{"compound": "Rb2Zn2HfS5", "space_group": "Cmcm", "method": "DFT (r2SCAN)", "energy of formation [eV/atom]": -1.41}
{"compound": "Ba2NiTiO6", "space_group": "R3m", "method": "DFT (r2SCAN)", "energy of formation [eV/atom]": -2.67}